Calculated properties

- Sr2Ag2In(100) surface [P4/mbm, tetragonal], 8.1 Å thick: r2SCAN surface energy 0.6 J/m^2
- TaNbC2(101) surface [I4_1/amd, tetragonal], 4.0 Å thick: r2SCAN+SOC surface energy 2.4 J/m^2